| crystal | symmetry | method | magnetic moment per atom [Bohr magnetons per atom] |
|---|---|---|---|
| BaPt3Zn2 | P6/mmm | optB86b-vdW | 0.00 |